HISS gives the (110) surface of Fe3Pt2Ni (space group P4/mmm) (3.7 Å film) a calculated VBM–CBM gap of 0.00 eV. HISS gives trigonal BaSr2Ca4 (space group P3m1) a calculated VBM–CBM gap of 0.00 eV. r2SCAN+D3(BJ)-ATM+SOC gives tetragonal Hf5PtZn4 (101) (space group P4/mmm) (thickness t = 12.9 Å) a calculated VBM–CBM gap of 0.00 eV. LDA predicts that a (11-20) thin film of HgGeS (about 9 Å thick, with silicon in place of the outermost germanium) has a calculated VBM–CBM gap of 0.45 eV. HSE06 predicts that a (100) thin film of ScTe4 (about 13 Å thick, with selenium in place of the outermost tellurium) has a calculated VBM–CBM gap of 0.00 eV. HSEsol gives a 2D sheet of monoclinic BiSb3S2Te4 (space group Pm) (1L nanosheet) a calculated VBM–CBM gap of 1.16 eV. HSE06 gives a (10-10) thin film of GdPt2In (about 8 Å thick, with yttrium in place of the outermost gadolinium) a calculated VBM–CBM gap of 0.00 eV. HSE12 predicts that trigonal RhPt2Ga2 (10-11) (space group P-3m1) (thickness t = 8.8 Å) has a calculated VBM–CBM gap of 0.00 eV. PBEsol predicts that the (110) surface of Au3Sn2Bi2 (space group C2/m) (12.1 Å film) has a calculated VBM–CBM gap of 0.00 eV. r2SCAN gives monoclinic Rb6Li2Ag4Bi3Sb (space group Cm) a calculated VBM–CBM gap of 0.94 eV. HSE06 predicts that tetragonal Sc2Zn2Sn (100) (space group P4/mbm) (thickness t = 13.6 Å) has a calculated VBM–CBM gap of 0.00 eV. Measurements on CuWO4 (phase not stated) find a band gap of 2.3 eV (approximate, n-type). HSEsol gives monoclinic wolframite-type cupric tungstate (010) (space group P2/c) (thickness t = 11.0 Å) (remark: not the ground state) a calculated VBM–CBM gap of 2.66 eV. optB88-vdW gives HgZn4Se4Te (space group Cm) a calculated VBM–CBM gap of 0.00 eV. HSE06 predicts that trigonal HfTiInN (11-20) (space group P-3m1) (thickness t = 7.9 Å) has a calculated VBM–CBM gap of 0.00 eV. r2SCAN gives a (0001) thin film of MgGa2 (about 10 Å thick, with tin in place of the outermost gallium) a calculated VBM–CBM gap of 0.00 eV. sX-LDA gives monoclinic NpSeO5 (space group P2_1/m) a calculated VBM–CBM gap of 2.36 eV. LAK gives monoclinic Tl2CSe3 (space group C2/c) a calculated VBM–CBM gap of 1.64 eV. HSE06 gives Sc2Ni4Pt4ZnAu (space group Pmm2) a calculated VBM–CBM gap of 0.00 eV. As measured, bulk PbO2 (β, P42/mnm) has an optical gap of 1.7 eV. HSE06 predicts that rutile plumbic oxide (100) (thickness t = 10.0 Å) has a calculated VBM–CBM gap of 1.16 eV. BEEF-vdW predicts that the (101) surface of Sr2YCu3O6 (space group P4/mmm) (3.6 Å film) has a calculated VBM–CBM gap of 0.00 eV. PBEsol+DMFT predicts that tetragonal KFeAs (100) (space group P4/nmm) (thickness t = 5.8 Å) has a calculated VBM–CBM gap of 0.00 eV. v2-sregTM gives a (001) film of Ni3Bi2Te2 (about 12 Å thick (on the ordered crystal's own axes), with Sb for the outermost Bi) a calculated VBM–CBM gap of 0.00 eV. HSE06 predicts that monoclinic Pd5AuIn6 (001) (space group P2/m) (thickness t = 20.9 Å) has a calculated VBM–CBM gap of 0.00 eV. HSE06 gives tetragonal VRu3Si2 (110) (space group P4/mmm) (thickness t = 8.2 Å) a calculated VBM–CBM gap of 0.00 eV.